Computed values

crystal  space group  case  method  remark  result
TaAl  P4/mmm  (110) surface, 9.9 Å film  DFT-PBEsol  -  surface energy 2.3 J/m2
A15 Ti₃Au  -  point defect Ag_Au, 1/8 substitution  optB86b-vdW  -  N(E) within ~0.4 eV of EF 1.167 states/eV per atom
Zn  -  (10-10) film, about 12 Å thick, with Ga for the outermost Zn  DFT-PBE  -  mean NN distance 2.656 angstrom; nearest-neighbour separation between a substitutional atom and the host film 2.883 angstrom
rhombohedral Ga₂Al₃P₃As₂  R3m  (11-20)-oriented surface, slab thickness = 7.9 Å  PBE+D3  -  electron affinity (EA) 4.3 eV
orthorhombic BaSrPt₂Sb₆  Amm2  (110)-oriented surface, slab thickness = 8.0 Å  MACE-MPA-0 (machine-learned potential)  -  surface energy 0.3 J/m2
rhombohedral CsBe₂BO₃F₂  R32  neutral point defect V_Be, 36-atom cell, chemical potentials of the pure elements  DFT-PBE  -  formation enthalpy 10.0 eV
Al3BP4  Cm  neutral Al vacancy (site 1 of 3), 32-atom cell  DFT-PBE  doubtful: the cell, or its vacuum, may be too small for this result  average nearest-neighbor outward relaxation at the defect site 0.106 angstrom; largest displacement magnitude among host-lattice atoms 0.652 angstrom
rhombohedral Al₂SeS  R3m  ultrathin sheet, 1 monolayer  PBEsol+D3  -  E_vac − E_VBM 6.0 eV